| Crystal | Space group | Method | Average distance between Rh and its 6 nearest neighbours [Å] |
|---|---|---|---|
| Ir2RhS8 | No. 2 | r²SCAN | 2.381 |
| RhSb2 | P21/c | r²SCAN | 2.648 |